Computed values

At the DFT (PBEsol) level, the Σ5 (310)[001] symmetric tilt CSL boundary in L1₂ Al3Sc with Sc substituted by Mo (one solute atom per 1.06 nm²) (remark: not checked against measurements) shows a segregation energy from a substitutional site in bulk Al3Sc (negative if bound) (most stable site) of -0.70 eV.